DFT results

Crystal  Symmetry  Theory  Remark  Energy of formation [eV per atom]
Sc2Se3  P21/m  LDA  doubtful: it includes the strain energy of another functional's geometry  -1.68
Nb1 Ni4 P2  P4₂/mnm  HSE06  doubtful: it includes the strain energy of another functional's geometry  -0.68
ZrRe2  P63/mmc  PET-MAD-S 1.6 (machine-learned potential)  -  -0.41
Co1 Ni2 Ru3  Cm  PBEsol  -  0.10
ordered W₀.₁Mo₀.₉  P4/mmm  r²SCAN+SOC  doubtful: it includes the strain energy of another functional's geometry  0.00
Ag1 Au1 Cd1 O4  P1̄  MACE-MPA-0 (machine-learned potential)  -  -0.51
CdZn4Se4Te  R3m  PBEsol  -  -0.55
Ca1 O4 Y2  Fd3̄m  PBEsol  -  -3.44
ordered Bi₂Te₁.₅S₁.₅  Pmn2₁  MACE-MPA-0 (machine-learned potential)  doubtful: it includes the strain energy of another functional's geometry  -0.23
Ge2 La1 Pt1  Cmcm  PBEsol  -  -0.98
Al1 Ca1 Pd1 Si2  I4̄m2  r²SCAN  -  -0.66
Se2 Te1 Zn3  I4̄m2  LDA  doubtful: it includes the strain energy of another functional's geometry  -0.56